r²SCAN+SOC run on Pt₃TaTeSe₇, neutral Ta-on-Pt antisite (next to 6 Se) in a sheet, 36-atom host supercell finished: DOS near EF (about ±0.4 eV) = 0.143 states/eV per atom
HISS run on Pt3Al [Pm-3m], Rh substituting for Al, 1 in 8 finished: DOS near EF (about ±0.4 eV) = 0.539 states/eV per atom
r²SCAN+D3(BJ)-ATM run on Sr₂Pd₄SnSb₃ [P-4m2] finished: DOS near EF (about ±0.4 eV) = 0.452 states/eV per atom
DFT (LDA) run on Sr2MgIr4Sb3 [P-4m2] finished: DOS near EF (about ±0.4 eV) = 0.532 states/eV per atom
HSEsol run on Ba₅SrMg₄ [P4/mmm] finished: DOS near EF (about ±0.4 eV) = 0.845 states/eV per atom
DFT-r2SCAN run on BaAu₃Ga₂ [P6/mmm], Hg replacing Au, 1/18 substitution finished: DOS near EF (about ±0.4 eV) = 0.411 states/eV per atom
SG4 run on Ta3Nb5As3P5 [P1], Bi substituting for P (next to 6 Nb), 1 in 10 finished: DOS near EF (about ±0.4 eV) = 0.253 states/eV per atom
BLYP run on Zr₃IrRh₂Zn₃ [P31m], neutral N interstitial, 27-atom host supercell finished: DOS near EF (about ±0.4 eV) = 0.666 states/eV per atom
DFT-PBEsol run on HfFe4Pd [F-43m] finished: DOS near EF (about ±0.4 eV) = 1.027 states/eV per atom, spin polarization P close to the Fermi level = -23.38 %, largest local magnetic moment (spin contribution) = 1.942 μB
DFT-r2SCAN run on TiCo₄Al₃ [I4/mmm], neutral Al-on-Ti antisite, 32-atom host supercell finished: DOS near EF (about ±0.4 eV) = 0.412 states/eV per atom, spin polarization P close to the Fermi level = 54.25 %, total magnetic moment per cell = 4.704 μB, largest local magnetic moment (spin contribution) = 0.525 μB
DFT-r2SCAN run on beta-Mn-type Mo₃Al₂C, Na replacing Mo, 1/12 substitution finished: DOS near EF (about ±0.4 eV) = 0.504 states/eV per atom
SCAN+rVV10 run on Ca₂N [R-3m], P replacing N, 1/16 substitution finished: DOS near EF (about ±0.4 eV) = 0.289 states/eV per atom
MS-PBEl run on cubic BaNbO₃, Ge replacing Nb, 1/8 substitution (remark: doubtful) finished: DOS near EF (about ±0.4 eV) = 0.266 states/eV per atom
DFT-r2SCAN run on SrNi2Ge [P63/mmc], neutral Sr interstitial, 32-atom cell finished: DOS near EF (about ±0.4 eV) = 0.606 states/eV per atom
DFT-HSE06 run on Mg₄Pd₃ [R-3], Cu replacing Pd, 1/12 substitution (remark: doubtful) finished: DOS near EF (about ±0.4 eV) = 0.321 states/eV per atom
r²SCAN+SOC run on ScHfPd6 [P63/mmc], neutral Pd vacancy (site 1 of 2), 32-atom cell finished: DOS near EF (about ±0.4 eV) = 0.365 states/eV per atom
r²SCAN+D3(BJ) run on HfZr₄Se₇Te₃ [P3m1], Bi replacing Zr (site 1 of 4), 8.33% Bi doping (remark: doubtful: the average over energy may be far from the value at the Fermi level itself, and can even change the other way) finished: DOS near EF (about ±0.4 eV) = 0.179 states/eV per atom
DFT-HSE06 run on ScIrGa [Pnma] finished: DOS near EF (about ±0.4 eV) = 0.422 states/eV per atom
DFT (LDA) run on Mg₃RhAl₃Si₂ [P31m], neutral Si-on-Mg antisite, 54-atom host supercell finished: DOS near EF (about ±0.4 eV) = 0.335 states/eV per atom
optB86b-vdW run on SrRhGe₃ [I4mm], neutral Ge-on-Rh antisite, 25-atom host supercell finished: DOS near EF (about ±0.4 eV) = 0.343 states/eV per atom
DFT (LDA) run on Ag2RhCl6 [R-3], neutral Cl vacancy, 36-atom cell finished: DOS near EF (about ±0.4 eV) = 0.711 states/eV per atom
TM run on Hf₄Co₇Ge₆ [Im-3m], Zr replacing Hf, 1/8 substitution finished: DOS near EF (about ±0.4 eV) = 0.534 states/eV per atom
optPBE-vdW run on CuTeSe [P2₁3] finished: DOS near EF (about ±0.4 eV) = 0.653 states/eV per atom
r²SCAN+SOC run on RhPd₂Cu₉ [P4/mmm], neutral vacant Cu site (site 3 of 4), 48-atom host supercell finished: DOS near EF (about ±0.4 eV) = 0.555 states/eV per atom
DFT-PBEsol run on RuIr₃Si₂ [Pmc2₁], Pt replacing Ir (next to 6 Ir, 2 Ru and 5 Si), 1/12 substitution finished: DOS near EF (about ±0.4 eV) = 0.501 states/eV per atom
DFT-r2SCAN run on Y₅Ni₂Bi [Fmmm], neutral Ni-on-Y antisite (14-fold site), 32-atom host supercell finished: DOS near EF (about ±0.4 eV) = 0.898 states/eV per atom
DFT-PBEsol run on Ti₃RhZn₂ [P4mm], Li replacing Zn (next to 1 Rh, 9 Ti and 4 Zn), 1/8 substitution finished: DOS near EF (about ±0.4 eV) = 0.806 states/eV per atom
DFT (LDA) run on Ti₂RhSi₂ [P4/mbm], neutral Si-on-Rh antisite, 30-atom host supercell finished: DOS near EF (about ±0.4 eV) = 0.678 states/eV per atom
DFT-HSE06 run on Hf₂Pd₉Sn [P4/mmm], Zr replacing Hf, 1/4 substitution finished: DOS near EF (about ±0.4 eV) = 0.134 states/eV per atom
rev-vdW-DF2 run on IrGe₄ [P3₁21], Cd replacing Ge (site 2 of 3), 1/24 substitution finished: DOS near EF (about ±0.4 eV) = 0.289 states/eV per atom
DFT-r2SCAN run on Y₃Se₂ [R-3m], neutral vacant Y site (6-fold site), 35-atom host supercell finished: DOS near EF (about ±0.4 eV) = 0.803 states/eV per atom
DFT-PBEsol run on Fe₆Pt₅Ni [Immm] finished: DOS near EF (about ±0.4 eV) = 0.786 states/eV per atom, spin polarization P close to the Fermi level = -27.56 %, largest local magnetic moment (spin contribution) = 2.861 μB